Formula, Space group, Case, Theory, Remark, HSE06 hole barrier Φh from Si at the lowest-energy surface [eV]
Li2TiSnO10As2(001) surface, "P21/m, no. 11", against: Si, "band alignment (HSE06, as a correction to r²SCAN+rVV10)", from the mean of two faces 0.6 eV apart; about 1.2 eV more on a face of like energy, 2.38